Calculated properties

Crystal; Symmetry; Method; Remark; Crystallographic density Dx [g cm⁻³]
La2RuZn; P21/m; r²SCAN; elastically unstable; 7.26
Tl2OsBr6; I4/mmm; r2SCAN+rVV10; -; 6.79
SrIrO3; C2/c; r²SCAN; -; 8.86
CuTa2O6; P42/mnm; r²SCAN; -; 8.46
double perovskite Sr2MgMoO6; P2_1/c, #14; r²SCAN; -; 5.28
CrV3Sb2(PO4)6; P1, #1; r2SCAN+U; -; 3.61
Fe3ZnSb12; R-3, #148; r²SCAN; -; 7.00
Yb2V2O7; Fd-3m, #227; r2SCAN+U; -; 7.62
Sr3MnNb2O9; P-3m1, #164; r2SCAN+U; -; 5.40
CeNi2Sn2; P4/nmm, #129; r²SCAN; -; 8.27
ZnIn6Sn2; C2/m; r²SCAN; -; 7.18
GeWO4; C2/c, #15; r2SCAN+U; -; 6.96
Sr2BiZrO6; P2_1/c, #14; r²SCAN; -; 6.46
ZrOsAs; P-62m, #189; r²SCAN; -; 11.9
C14H8AuFeN7; C2/m, #12; r2SCAN+rVV10; -; 2.51
C10H18MnN4O10; C2/m, #12; r2SCAN+U+rVV10; elastically unstable; 1.81